DFT results

Compound & Space group & Theory & Result \\
\hline
ScMg5Ag6 & Immm & DFT (r2SCAN) & unscreened Drude plasma frequency ħω_p 5.31 eV; lowest of the three principal unscreened plasma energies 4.84 eV; ħω of the lowest plasmon 8.70 eV; −ε′/ε″ (633 nm) 1.2; solar absorptance at zero transmittance 23 %; luminous transmittance of a 10 nm thick film 28 % \\
Hf$_2$TiRh$_9$ & No. 123 & DFT (r2SCAN) & unscreened Drude plasma frequency ħω_p 5.62 eV; lowest of the three principal unscreened plasma energies 5.26 eV; ħω of the lowest plasmon 10.07 eV; −ε′/ε″ (633 nm) 0.14; solar absorptance at zero transmittance 36 %; luminous transmittance of a 10 nm thick film 16 % \\
La$_8$IrAg$_2$ & No. 12 & DFT (r2SCAN) & unscreened Drude plasma frequency ħω_p 2.22 eV; lowest of the three principal unscreened plasma energies 2.05 eV; ħω of the lowest plasmon 11.13 eV; −ε′/ε″ (633 nm) 0.52; solar absorptance at zero transmittance 35 %; luminous transmittance of a 10 nm thick film 24 % \\
Mg$_2$IrAg & No. 225 & DFT (r2SCAN) & unscreened Drude plasma frequency ħω_p 6.41 eV; ħω of the lowest plasmon 11.31 eV; −ε′/ε″ (633 nm) 0.88; solar absorptance at zero transmittance 28 %; luminous transmittance of a 10 nm thick film 33 %; average interband dielectric loss factor ε″ over the 800–2500 nm band 35 \\
Sc$_8$GeAs$_3$Se$_4$ & No. 166 & DFT (r2SCAN) & unscreened Drude plasma frequency ħω_p 4.16 eV; lowest of the three principal unscreened plasma energies 3.95 eV; ħω of the lowest plasmon 17.85 eV; solar absorptance at zero transmittance 61 %; luminous transmittance of a 10 nm thick film 44 %; width of the energy range where the principal components of Re ε differ in sign 0.00 eV \\
SrPt$_2$InSn & No. 11 & DFT (r2SCAN) & unscreened Drude plasma frequency ħω_p 4.24 eV; lowest of the three principal unscreened plasma energies 3.44 eV; ħω of the lowest plasmon 11.92 eV; −ε′/ε″ (633 nm) 0.70; solar absorptance at zero transmittance 35 %; luminous transmittance of a 10 nm thick film 33 % \\
NbVCrFe & No. 216 & DFT (r2SCAN) & unscreened Drude plasma frequency ħω_p 4.91 eV; ħω of the lowest plasmon 10.15 eV; solar absorptance at zero transmittance 39 %; luminous transmittance of a 10 nm thick film 18 %; average interband dielectric loss factor ε″ over the 800–2500 nm band 44 \\
Yb$_3$GaC & No. 221 & DFT (r2SCAN) & unscreened Drude plasma frequency ħω_p 2.65 eV; ħω of the lowest plasmon 7.23 eV; solar absorptance at zero transmittance 54 %; luminous transmittance of a 10 nm thick film 41 %; average interband dielectric loss factor ε″ over the 800–2500 nm band 23 \\
C15 HfFe$_2$ & - & DFT (r2SCAN) & unscreened Drude plasma frequency ħω_p 3.93 eV; ħω of the lowest plasmon 18.74 eV; solar absorptance at zero transmittance 41 %; luminous transmittance of a 10 nm thick film 15 %; average interband dielectric loss factor ε″ over the 800–2500 nm band 32 \\
Sr$_2$Ga$_3$Al$_5$ & No. 72 & DFT (r2SCAN) & unscreened Drude plasma frequency ħω_p 3.76 eV; lowest of the three principal unscreened plasma energies 2.24 eV; ħω of the lowest plasmon 13.00 eV; solar absorptance at zero transmittance 40 %; luminous transmittance of a 10 nm thick film 13 %; width of the energy range where the principal components of Re ε differ in sign 0.03 eV \\
TiPd$_5$ & No. 65 & DFT (r2SCAN) & unscreened Drude plasma frequency ħω_p 4.20 eV; lowest of the three principal unscreened plasma energies 3.74 eV; ħω of the lowest plasmon 8.55 eV; −ε′/ε″ (633 nm) 0.12; solar absorptance at zero transmittance 35 %; luminous transmittance of a 10 nm thick film 11 % \\
V$_2$CuSb$_3$ & No. 115 & DFT (r2SCAN) & unscreened Drude plasma frequency ħω_p 2.77 eV; lowest of the three principal unscreened plasma energies 1.41 eV; ħω of the lowest plasmon 17.52 eV; solar absorptance at zero transmittance 49 %; luminous transmittance of a 10 nm thick film 17 %; width of the energy range where the principal components of Re ε differ in sign 0.02 eV \\
Sc$_2$Mg$_2$PdPt$_2$Zn & No. 115 & DFT (r2SCAN) & unscreened Drude plasma frequency ħω_p 5.56 eV; ħω of the lowest plasmon 12.44 eV; −ε′/ε″ (633 nm) 1.3; solar absorptance at zero transmittance 31 %; luminous transmittance of a 10 nm thick film 50 %; width of the energy range where the principal components of Re ε differ in sign 0.00 eV \\
Nb$_{14}$MoIn & No. 123 & DFT (r2SCAN) & unscreened Drude plasma frequency ħω_p 5.05 eV; ħω of the lowest plasmon 11.57 eV; −ε′/ε″ (633 nm) 0.46; solar absorptance at zero transmittance 32 %; luminous transmittance of a 10 nm thick film 21 %; width of the energy range where the principal components of Re ε differ in sign 0.00 eV \\
CdAu$_2$Ce & Fm$\bar{3}$m, no. 225 & DFT (r2SCAN) & unscreened Drude plasma frequency ħω_p 5.40 eV; ħω of the lowest plasmon 11.43 eV; −ε′/ε″ (633 nm) 0.53; solar absorptance at zero transmittance 35 %; luminous transmittance of a 10 nm thick film 38 %; average interband dielectric loss factor ε″ over the 800–2500 nm band 31 \\
Y$_8$AsP$_3$Te$_4$ & No. 166 & r2SCAN+rVV10 & unscreened Drude plasma frequency ħω_p 3.74 eV; lowest of the three principal unscreened plasma energies 2.61 eV; ħω of the lowest plasmon 1.46 eV; width of the transparency window above the plasmon 0.00 eV; solar absorptance at zero transmittance 62 %; luminous transmittance of a 10 nm thick film 56 % \\
BaAg$_2$Sn$_2$ & No. 139 & DFT (r2SCAN) & unscreened Drude plasma frequency ħω_p 5.15 eV; lowest of the three principal unscreened plasma energies 4.64 eV; solar absorptance at zero transmittance 47 %; luminous transmittance of a 10 nm thick film 33 %; average interband dielectric loss factor ε″ over the 800–2500 nm band 10 \\
Ba$_4$AgZn$_3$ & No. 25 & DFT (r2SCAN) & unscreened Drude plasma frequency ħω_p 2.67 eV; lowest of the three principal unscreened plasma energies 1.79 eV; ħω of the lowest plasmon 7.83 eV; −ε′/ε″ (633 nm) 0.68; solar absorptance at zero transmittance 40 %; luminous transmittance of a 10 nm thick film 43 % \\
CaNiCu & Imma & DFT (r2SCAN) & unscreened Drude plasma frequency ħω_p 3.61 eV; lowest of the three principal unscreened plasma energies 3.34 eV; ħω of the lowest plasmon 10.34 eV; −ε′/ε″ (633 nm) 0.53; solar absorptance at zero transmittance 36 %; luminous transmittance of a 10 nm thick film 29 % \\
parkerite-type Ni$_3$Bi$_2$Se$_2$ & - & DFT (r2SCAN) & unscreened Drude plasma frequency ħω_p 3.61 eV; lowest of the three principal unscreened plasma energies 3.10 eV; ħω of the lowest plasmon 18.57 eV; solar absorptance at zero transmittance 45 %; luminous transmittance of a 10 nm thick film 25 %; width of the energy range where the principal components of Re ε differ in sign 0.00 eV \\
Li2PdAuCd4 & P4/mmm & DFT (r2SCAN) & unscreened Drude plasma frequency ħω_p 7.78 eV; lowest of the three principal unscreened plasma energies 7.70 eV; ħω of the lowest plasmon 8.03 eV; −ε′/ε″ (633 nm) 3.1; solar absorptance at zero transmittance 20 %; luminous transmittance of a 10 nm thick film 53 % \\
Ta$_2$ZnAl$_3$ & No. 194 & DFT (r2SCAN) & unscreened Drude plasma frequency ħω_p 3.87 eV; lowest of the three principal unscreened plasma energies 3.59 eV; ħω of the lowest plasmon 18.87 eV; solar absorptance at zero transmittance 45 %; luminous transmittance of a 10 nm thick film 22 %; width of the energy range where the principal components of Re ε differ in sign 0.00 eV \\
Pd$_2$PtBi & No. 51 & DFT (r2SCAN) & unscreened Drude plasma frequency ħω_p 2.89 eV; lowest of the three principal unscreened plasma energies 2.62 eV; ħω of the lowest plasmon 18.12 eV; −ε′/ε″ (633 nm) 0.23; solar absorptance at zero transmittance 36 %; luminous transmittance of a 10 nm thick film 18 % \\
ScNbRu$_2$ & No. 225 & DFT (r2SCAN) & unscreened Drude plasma frequency ħω_p 2.86 eV; ħω of the lowest plasmon 11.19 eV; solar absorptance at zero transmittance 43 %; luminous transmittance of a 10 nm thick film 15 %; average interband dielectric loss factor ε″ over the 800–2500 nm band 40 \\